DFT results

[transition-state theory on r²SCAN+rVV10] single Cu atom adsorbed on a pseudomorphic Pd single layer on Cu(111) (remark: not checked against measurements; the adatom is metastable, as it's lower once it enters or rearranges the surface; the adatom is partly embedded, or the surface buckles under it; the added element's arrangement is assumed; the prefactor is assumed, and may be tenfold off): per-path rate constant for adatom exchange with a surface atom at 25 °C = 0.0033 s⁻¹, per-path rate constant for adatom exchange with a surface atom at 100 °C = 4.8 s⁻¹, per-path rate constant for adatom exchange with a surface atom at 250 °C = 21000 s⁻¹, per-path rate constant for adatom exchange with a surface atom at 400 °C = 2.4e+06 s⁻¹